Simulation summary

AlPS4 in P-42c, +0.8% biaxial strain in the (001) plane by HSE => computed band gap 3.53 eV
MoO3, sheet by HSE06@PBE => computed smallest direct gap 4.434 eV
ScBiIn2O6 in P-3m1 by MACE-MPA-0 (machine-learned potential) => bulk modulus 139 GPa
trigonal PbSi5Ge6 in No. 156 by SCAN => density of states within about 0.4 eV of the Fermi level 0.113 states/eV per atom
tetragonal Al4CoRh2Ru in No. 99 by MACE-MPA-0 (machine-learned potential) => volume 13.1 Å³/atom
SnGe3Si2N8 in Pm, +1.5% uniaxial strain along [100] by MACE-MPA-0 (machine-learned potential) => volume 12.7 Å³/atom
cubic Co in No. 225 by GGA-PBE => net moment 1.64 μB/atom; vs measured: saturation moment per atom 1.7 μB (close-packed cubic)
hexagonal MoTiNb2Ta2N6 in No. 174 by SevenNet-0 (machine-learned potential) => bulk modulus 256 GPa
K2ReCl3Br3 in R3m by HSE06@PBE => computed band gap 2.64 eV
monoclinic TaSbSe5 in No. 6, at 1 GPa by PBE0 => computed band gap 0.00 eV
ordered GeS1.5Se0.5, 2D sheet, on the lattice of Sn2S3Se by GGA-PBE (remark: doubtful) => mean electron mass 0.38 m_e
monoclinic Ti3NbO8 in No. 12, -1% biaxial strain in the (001) plane by GFN1-xTB (tight binding) => volume 9.4 Å³/atom